rVV10 run on GeCr2SiSe6 [R3], sheet, 1 layer finished: maximum spin magnetic moment on a single atom = 2.840 Bohr magnetons
PBE run on (110)-oriented rocksalt tantalum monocarbide surface [Fm-3m], 4.8 Å film finished: DOS within ~0.2 eV of EF = 0.669 states/eV per atom
LDA run on barium tin sulfide (Ba3SnS5) [I4/mcm], neutral V_Ba defect (8-fold site), 36-atom cell, from the pure elements (remark: doubtful: it includes the strain energy of another functional's geometry) finished: ΔEf = 6.48 eV
PBE run on vanadium tantalum carbide (VTaC2) [P4/mmm], (110) face, 4.3 Å film finished: vacuum work function = 3.57 eV
PBEsol run on Na4Fe2ZnCdAs4 [I-42m] (remark: not the ground state) finished: magnetic moment per atom = 0.53 Bohr magnetons per atom
WC run on chromium metal, (001)-cut slab, about 10 Å thick, with Mn for the outermost Cr (remark: doubtful) finished: vacuum work function = 4.08 eV
r2SCAN run on Al6P2AsSb3 [Pmm2], Cd_Al defect (site 5 of 6), 1 in 24 (remark: doubtful) finished: substitution energy E_sub = 0.94 eV
HSE06@PBE run on orthorhombic ZnGeN2 [Pna21], (100) surface, 8.1 Å film finished: E_vac − E_VBM = 6.36 eV
PBE run on Mg2Cd6S3Se5 [Cm] finished: average volume per atom = 27.6 Å³/atom
PBE run on (110)-oriented B2 nickel monoaluminide surface, 12.3 Å film finished: DOS within ~0.2 eV of EF = 0.466 states/eV per atom
PBEsol run on Hf2CN [R-3m] finished: DOS within ~0.4 eV of EF = 0.212 states/eV per atom
PBEsol run on orthorhombic tridymite (silicon dioxide) [C222_1], (110) face, 4.4 Å film finished: mean distance to the closest neighbouring atom = 1.628 Å, film thickness (nucleus to nucleus) = 2.259 Å, shortest interatomic distance = 1.609 Å